[HSE06] trigonal AgGaCr2O8 (P-3, trigonal): theoretical energy gap = 3.10 eV
[r²SCAN] orthorhombic TiTa2Ir3 (Cmmm, orthorhombic): average Bader charge of Ti = 1.52 e, average Bader charge of Ta = 1.34 e, average Bader charge of Ir = -1.40 e
[r²SCAN] tetragonal ordered Pd3In0.5Ga0.5 (P4/mmm, tetragonal): nearest-neighbour Pd–Ga distance = 2.72 Å, shortest Pd–Pd distance = 2.72 Å, nearest-neighbour Pd–In distance = 2.80 Å
[r²SCAN] monoclinic Na2AgF4 (P2_1/c, monoclinic): Na-site Vzz = 0.53 ×10²¹ V/m², quadrupole asymmetry parameter for sodium = 0.91, magnitude of e²qQ/h at the Na site = 1.34 MHz, highest ν_NQR(Na) = 0.758 MHz, Ag-site Vzz = -7.08 ×10²¹ V/m², quadrupole asymmetry parameter for silver = 0.17